Simulation summary

compound	symmetry	case	functional	lattice constant a [Å]	c-axis lattice parameter [Å]	⟨d⟩ from the doped site to its 6 NNs [Å]	volume change per atom [%]
tungsten trioxide	P-42_1m, #113	Te(W) defect, 1 out of 8	r2SCAN	7.600	3.822	1.905	-1.070